Computed values

Crystal, Symmetry, Case, Method, Formation energy [eV/atom], experiment
ThOF2, P21/m, -, r2SCAN, -4.30, ThOF2 (phase not stated): formation enthalpy -1665.2 kJ/mol (298 K)
barium chromium hydride BaCr2H6, Cmmm, -, r2SCAN, -0.28, -
Ra2SrCl6, Immm, -, r2SCAN+rVV10, -2.93, -
thallium manganese selenide TlMnSe2, P63/mmc, -, r2SCAN, -0.67, -
cesium iron chromium fluoride CsFeCrF6, Imma, -, r2SCAN+U, -2.95, -
V4C2N, P4122, no spin, r2SCAN, -0.81, -
Sr7Ca5Cd4, P4mm, -, r2SCAN, -0.17, -
titanium zinc telluride Ti6ZnTe, Pm-3, -, r2SCAN, -0.24, -
NaGdZnS3, Cmcm, -, PBE, -1.43, -
tungsten beryllium carbide WBe2C2, P-3m1, -, r2SCAN, -0.16, -
Cs3Mo6Se7, Amm2, -, r2SCAN, -0.83, -
lutetium silver sulfide LuAgS2, I41md, -, r2SCAN+rVV10, -1.50, -
CdB2Te4, I-4, -, HSEsol, 0.05, -
KFeF3, I4/mcm, -, r2SCAN, -2.69, -
gadolinium aluminum carbide GdAlC, Cmcm, -, r2SCAN, -0.44, -
lithium zinc indium germanide Li3ZnInGe2, R3m, -, r2SCAN+rVV10, -0.34, -